Calculated properties

DFT (PBE) run on tantalum niobium carbide (TaNbC2) (P-6m2), (11-20) surface plane, 9.3 Å thick finished: surface formation energy = 2.23 J m-2
DFT (PBE) run on rock-salt indium(III) nitride, (001) surface plane, 9.4 Å thick finished: surface formation energy = 0.74 J m-2
DFT-LDA run on VW3 intermetallic (Cmmm), (010) surface plane, 6.7 Å thick (remark: doubtful: it includes the strain energy of another functional's geometry) finished: surface formation energy = 3.85 J m-2
DFT (PBEsol) run on B2 CoFe, (110) surface plane, 4.0 Å thick finished: surface formation energy = 2.60 J m-2
DFT (r2SCAN) run on Pt2Mo-type VNi2 (Immm), (010) surface, 7.1 Å film (remark: doubtful: it includes the strain energy of another functional's geometry) finished: surface formation energy = 3.15 J m-2
DFT (PBEsol) run on Al2CS (R3m), (11-20) surface plane, 5.1 Å thick finished: surface formation energy = 1.44 J m-2
PBE+D3 run on germanium oxide (GeO2) (I4_1/amd), (001) surface plane, 11.4 Å thick finished: surface formation energy = 1.96 J m-2
DFT (PBE) run on palladium nickel silicide (PdNiSi2) (Pmc2_1), (010) surface plane, 17.8 Å thick finished: surface formation energy = 1.70 J m-2
PBE+D3 run on orthorhombic magnesium silicon nitride, (100) surface plane, 5.3 Å thick (remark: doubtful: it includes the strain energy of another functional's geometry) finished: surface formation energy = 2.16 J m-2
DFT (PBE) run on silicon diselenide (SiSe2) (I-42d), (110) surface plane, 6.3 Å thick finished: surface formation energy = 0.45 J m-2
DFT (r2SCAN) run on zinc telluride (ZnTe) (F-43m), (110) surface plane, 19.7 Å thick (remark: doubtful: it includes the strain energy of another functional's geometry) finished: surface formation energy = 0.33 J m-2; vs measured: surface energy = 0.56 J/m² ((110) face, fracture energy, fracture experiments)
PET-OMat-S (machine-learned potential) run on rhombohedral bismuth (R-3m), (10-11) surface plane, 18.9 Å thick finished: surface formation energy = 0.30 J m-2; vs measured: Bi (phase not stated): mean surface energy = 0.55 J/m² (523 K)
PET-MAD-S 1.6 (machine-learned potential) run on Ni2AuBi intermetallic (Fm-3m), (110) surface plane, 6.7 Å thick finished: surface formation energy = 0.74 J m-2
PET-MAD-S 1.6 (machine-learned potential) run on dreyerite (bismuth orthovanadate), (110) surface plane, 7.7 Å thick finished: surface formation energy = 0.63 J m-2
MACE-MPA-0 (machine-learned potential) run on Y2ScGaN4 (Cm), (010) surface, 4.9 Å film finished: surface formation energy = 2.04 J m-2
PET-OMAD-S+D3(BJ) (machine-learned potential) run on cadmium zinc fluoride (CdZnF4) (Cmmm), (010) surface plane, 14.0 Å thick finished: surface formation energy = 0.58 J m-2